Simulation summary

Task: estimate the DFT-PBEsol result for Ba2 O6 Sn1 Zr1 (space group P4/mmm, no. 123).
Answer: lowest optical phonon at the zone centre (negative if imaginary) 83.46 cm⁻¹, mean electronic relative permittivity 4.768, long-wavelength refractive index (mean over directions) 2.184 and birefringence (extraordinary less ordinary index) 0.006

Q: What does SevenNet-0 (machine-learned potential) give for Ba2 Fe1 Nb1 O6 (space group Amm2, no. 38)?
A: The lowest optical phonon at the zone centre (negative if imaginary) is 87.81 cm⁻¹.

Q: What does PBE+D3(BJ) give for As4 S3 Te3 (space group P2/m, no. 10)?
A: The lowest optical phonon at the zone centre (negative if imaginary) is -115.5 cm⁻¹.

Task: estimate the DFT-PBEsol result for C1 Si3 (space group R3m, no. 160) (uniaxially strained by -3% along [0001], zero transverse strain).
Answer: lowest optical phonon at the zone centre (negative if imaginary) 124.8 cm⁻¹

Task: estimate the DFT-PBEsol result for Fe2P-type BaCl$_{2}$ (-1.5% [11$\bar{2}$0] uniaxial strain).
Answer: lowest optical phonon at the zone centre (negative if imaginary) 41.80 cm⁻¹

Q: What does DFT-PBEsol give for Ge5 Si3 (space group Pmm2, no. 25) (+0.75% equibiaxial strain in (100))?
A: The lowest optical phonon at the zone centre (negative if imaginary) is 77.92 cm⁻¹.

Q: What does DFT-PBEsol give for Mo1 N2 V1 (space group P$\bar{3}$m1, no. 164) (-3% equibiaxial strain in (0001))?
A: The lowest optical phonon at the zone centre (negative if imaginary) is 242.3 cm⁻¹.

Task: estimate the non-SCC DFTB (tight binding) result for SiO2 (space group Fd-3m) (-2.4% uniaxial strain along [111]).
Answer: lowest optical phonon at the zone centre (negative if imaginary) -133.1 cm⁻¹